Calculated properties

PdCo5GeSi5 [Pmm2] by PBEsol → ρ_calc 7.295 g/cm^3, mean NN distance 2.334 angstrom, lattice parameter a 2.827 angstrom, cell parameter along the b axis 3.392 angstrom, c lattice constant 14.58 angstrom, average distance from the Co site to its 10 nearest neighbors 2.512 angstrom
YSc2AlN4 [I-4m2], +1.5% uniaxial deformation along [100], cell otherwise fixed by PBE → mean NN distance 2.190 angstrom, minimum first-shell distance around Y 2.298 angstrom, longest Y–neighbour distance in the first coordination sphere 2.332 angstrom
ordered Cd0.8Hg0.2Te [R3m] by PET-MAD-S 1.6 (machine-learned potential) → lowest zone-center optical phonon frequency (negative if imaginary) 10.99 cm⁻¹
Hf3SnO8 [I2_12_12_1] by PBEsol → total energy with respect to the C222-ordered phase -1.181 meV atom⁻¹
rock-salt LaSb, (001) in-plane biaxial strain of -2% by vdW-DF2 (remark: without LO-TO splitting) → highest-frequency Γ mode without LO–TO splitting 122 cm⁻¹
Pd6Ge2Si [P-6] by PBEsol → ΔH_f -0.63 eV atom⁻¹
ZrSnGe4Si2O16 [Cm], -0.8% uniaxial strain along [001] by SevenNet-0 (machine-learned potential) → V/N 10.0 Å³ per atom
SnSi2Ge3 [Imm2], (001) in-plane biaxial strain of -1.2% by GFN1-xTB (tight binding) → E(ε) − E(0) 2.290 meV atom⁻¹, average in-plane normal stress (+ tensile, − compressive) -1.262 GPa
PbHgS2 [P3m1] by PBEsol+U → V/N 29.6 Å³ per atom
ordered NiGe0.5Si0.5 [P2_1/m], +2.4% biaxial strain parallel to (001), zero out-of-plane strain by LDA → density of states N(E) averaged over approximately E_F ± 0.2 eV 0.279 states/eV per atom
Ga2Al2N3As [Cm], (010) in-plane biaxial strain of +1% by LDA → longest Al–neighbour distance in the first coordination sphere 2.115 angstrom, (010) out-of-plane strain -0.831 %
fluorite-type PtGa2 [Fm-3m] by PET-MAD-S 1.6 (machine-learned potential) → Hill-averaged shear modulus G_H 9.18 GPa, Young's modulus E in the Hill approximation 26.80 GPa, c11 123.7 GPa, c12 101.6 GPa, c44 8.11 GPa, Voigt-Reuss-Hill Poisson ratio ν_VRH 0.459